compound	system	functional	remark	⁹¹Zr isotropic hyperfine coupling constant [MHz]
baddeleyite (ZrO2)	V_O–Ta_Zr complex, charge 0, spin 1/2, on the O site with 4 Zr at a mean 2.21 Å, about C1 symmetry, nucleus: Zr with 7 O at 2.04 to 2.27 Å, 3.58 Å from the atom with the most spin	HSE	hardly checked against measurements for such a metal; the isotropic part is numerically unsure by about 3 MHz; the isotropic part lacks core polarization	-5.62